DFT results

crystal & symmetry & system & method & remark & surface energy [J/m^2] \\
\hline
PdAg$_5$ & Cmmm, #65 & (010) surface, 12.0 Å thick layer & r2SCAN+SOC & - & 1.02 \\
V$_3$Ni$_2$ & I4/mmm, #139 & (101) surface, 9.9 Å thick layer & MEAM (force field) & - & 2.37 \\
BaScSn & P4/nmm & (100) surface, 12.4 Å film & r2SCAN+rVV10 & - & 0.92 \\
Li$_3$Ba$_2$NbN$_4$ & C2/c, #15 & (001) surface, 14.3 Å thick layer & GGA-PBEsol & - & 0.91 \\
Cu$_7$GaAl$_4$ & P$\bar{1}$, #2 & (001) surface, 12.6 Å thick layer & HSE & doubtful: it includes the strain energy of another functional's geometry & 1.04 \\
MnNi3Zn2 & P-3m1 & (10-10) surface, 7.0 Å film & MACE-MPA-0 (machine-learned potential) & - & 1.77 \\
Hf$_2$N (dihafnium nitride) & Pnnm, #58 & (001) surface, 8.0 Å thick layer & r²SCAN & - & 2.54 \\
ordered Mg$_{0.5}$Cd$_{0.5}$S & Pna2$_1$, #33 & (100) surface, 3.5 Å thick layer & DFT-LDA & doubtful: it includes the strain energy of another functional's geometry & 0.46 \\
YLF (yttrium lithium fluoride) & - & (001) surface, 10.7 Å thick layer & optB88-vdW & doubtful: it includes the strain energy of another functional's geometry & 0.89 \\
YBiO4 & P2/c & (001) surface, 10.9 Å film & SevenNet-0+D3(BJ) (machine-learned potential) & - & 1.25 \\
Ca$_3$TaN$_3$ & Cmcm, #63 & (001) surface, 5.1 Å thick layer & PET-MAD-S 1.6 (machine-learned potential) & - & 0.83 \\
KScSeTe & R3m, #160 & (11$\bar{2}$0) surface, 4.1 Å thick layer & HSE03 & doubtful: it includes the strain energy of another functional's geometry & 0.26 \\
CoPt5 & Cmmm & (010) surface, 17.4 Å film & DFT-LDA & doubtful: it includes the strain energy of another functional's geometry & 2.30 \\
MoPt$_5$ & P$\bar{6}$2m, #189 & (10$\bar{1}$0) surface, 4.1 Å thick layer & GGA-PBEsol & - & 2.51 \\
Ti$_6$O & Cmmm, #65 & (010) surface, 4.1 Å thick layer & r²SCAN & - & 2.62 \\
Cd3Hg2SeTe4 & Imm2 & (100) surface, 6.8 Å film & MACE-MPA-0 (machine-learned potential) & - & 0.15 \\
YSc$_2$InN$_4$ & Imma, #74 & (110) surface, 4.6 Å thick layer & r²SCAN & - & 1.08 \\
MgSc$_4$Ag$_5$ & P4/mmm, #123 & (110) surface, 9.4 Å thick layer & HSE & doubtful: it includes the strain energy of another functional's geometry & 1.13 \\
Sr$_2$Cu & Pnma, #62 & (010) surface, 4.3 Å thick layer & HSE & doubtful: it includes the strain energy of another functional's geometry & 0.49 \\
WMo2O6 & P42/mnm & (001) surface, 8.1 Å film & HSE & doubtful: it includes the strain energy of another functional's geometry & 1.20 \\
Ti$_2$Fe & I4/mmm, #139 & (101) surface, 8.4 Å thick layer & DFT-LDA & doubtful: it includes the strain energy of another functional's geometry & 2.56 \\
LaAu$_2$ZnAl & I$\bar{4}$m2, #119 & (100) surface, 8.4 Å thick layer & r2SCAN+SOC & doubtful: it includes the strain energy of another functional's geometry & 1.20 \\
Ta4W & I4/m & (100) surface, 10.9 Å film & r2SCAN+SOC & - & 3.14 \\
ordered Cd$_{0.5}$Hg$_{0.5}$Se & Cm, #8 & (010) surface, 4.3 Å thick layer & rev-vdW-DF2 & doubtful: it includes the strain energy of another functional's geometry & 0.29 \\
Nb$_3$VGa$_2$C$_2$ & P3m1, #156 & (11$\bar{2}$0) surface, 6.1 Å thick layer & r²SCAN & - & 2.51 \\
PbO2 & Pnnm & (010) surface, 12.5 Å film & SCAN+rVV10 & doubtful: it includes the strain energy of another functional's geometry & 1.09 \\
BaAs$_3$ & P2$_1$/c, #14 & (100) surface, 12.9 Å thick layer & r2SCAN+D3(BJ)-ATM & - & 0.49 \\
Nb$_3$Al$_2$C & P4$_1$32, #213 & (001) surface, 7.1 Å thick layer & DFT-LDA & doubtful: it includes the strain energy of another functional's geometry & 2.90 \\
Ti$_2$Co$_2$Pd & P4/mbm, #127 & (101) surface, 5.3 Å thick layer & r²SCAN & - & 2.25 \\
SrPtGa$_3$ & Cmcm, #63 & (100) surface, 12.6 Å thick layer & r²SCAN & - & 1.18 \\
SrAgCu & P$\bar{6}$m2, #187 & (11$\bar{2}$0) surface, 13.4 Å thick layer & mBEEF & doubtful: it includes the strain energy of another functional's geometry & 0.70 \\
ZrNbSb & Pnma, #62 & (100) surface, 14.7 Å thick layer & mBEEF & doubtful: it includes the strain energy of another functional's geometry & 2.12 \\